## SnTiSe₂Te₂ (space group No. 156)
rev-vdW-DF2 results
volume: 26.9 Å³/atom

## TaTiSi₂ (space group No. 11), on the lattice of HfTiSi2
GGA-PBEsol results
theoretical band gap: 0.00 eV